DFT results

* monoclinic potassium sodium plutonium fluoride K2NaPuF6 (P21/c): r2SCAN meta-GGA on-site magnetic moment m_Pu 4.36 μB
* tetragonal intermetallic Fe4Ni5Pt4 (I4/m): r2SCAN meta-GGA on-site magnetic moment m_Fe 3.27 μB, on-site magnetic moment m_Pt 0.37 μB
* SrEuAg2Te2F2 (P4mm): r2SCAN meta-GGA on-site magnetic moment m_Eu 6.77 μB
* CaNbF6 (C2/m): r2SCAN meta-GGA on-site magnetic moment m_Nb 0.49 μB
* La8IrAs3Te4 (R-3m): r2SCAN+rVV10 on-site magnetic moment m_Ir -0.05 μB
* PuTi2O6 (C2/m): r2SCAN+U on-site magnetic moment m_Pu 3.60 μB
* triclinic C12H10CuN12 (P-1): r2SCAN+rVV10 on-site magnetic moment m_Cu 0.68 μB
* V4OF11 (P1): r2SCAN+U on-site magnetic moment m_O -0.19 μB
* monoclinic cesium cerium vanadium sulfide CsCeVS4 (P21/m): r2SCAN+rVV10 on-site magnetic moment m_Ce 0.98 μB, on-site magnetic moment m_V 0.85 μB
* tetragonal intermetallic TaMn2Pt (P4/mmm): r2SCAN meta-GGA on-site magnetic moment m_Ta -0.90 μB, on-site magnetic moment m_Mn 3.12 μB, on-site magnetic moment m_Pt 0.09 μB
* tetragonal intermetallic Y5Sc4 (I4/mmm): r2SCAN meta-GGA on-site magnetic moment m_Sc 0.37 μB
* NiMnI6 (C2/m): r2SCAN+U+rVV10 on-site magnetic moment m_Ni -1.44 μB, on-site magnetic moment m_Mn 4.24 μB
* orthorhombic Eu(TeO3)Br (Pnma): r2SCAN meta-GGA on-site magnetic moment m_Eu 5.94 μB, on-site magnetic moment m_Br -0.05 μB
* Rb2NaUF8 (I-4m2): r2SCAN+U on-site magnetic moment m_U 0.87 μB
* monoclinic sodium lead protactinium chloride Na2PbPaCl8 (P2/m): r2SCAN+rVV10 on-site magnetic moment m_Pa 0.93 μB
* MnV4S8 (F-43m): r2SCAN meta-GGA on-site magnetic moment m_Mn 3.99 μB, on-site magnetic moment m_V 1.47 μB
* monoclinic intermetallic CoPd6Pt (C2/m): r2SCAN meta-GGA on-site magnetic moment m_Co 2.36 μB, on-site magnetic moment m_Pt 0.40 μB
* RbFeZrS3 (Cmcm): r2SCAN meta-GGA on-site magnetic moment m_Fe 2.87 μB, on-site magnetic moment m_Zr -0.18 μB
* trigonal uranium neptunium oxide U2NpO6 (P-3m1): r2SCAN+U on-site magnetic moment m_U 1.70 μB, on-site magnetic moment m_Np 2.71 μB
* tetragonal Cs2IrO2Cl4 (I4/mmm): r2SCAN+rVV10 on-site magnetic moment m_Ir 0.28 μB, on-site magnetic moment m_O 0.25 μB
* orthorhombic intermetallic V6CrCo (Cmmm): r2SCAN meta-GGA on-site magnetic moment m_Co 0.38 μB
* orthorhombic Sr6Ca2CoFe7O24 (Cmm2): r2SCAN+U on-site magnetic moment m_Co 2.56 μB
* triclinic rubidium silver manganese bromide RbAg2MnBr6 (P1): r2SCAN+U+rVV10 on-site magnetic moment m_Mn 4.47 μB
* tetragonal Cu2AsO4 (I41/amd): r2SCAN meta-GGA on-site magnetic moment m_Cu 0.39 μB, on-site magnetic moment m_O 0.06 μB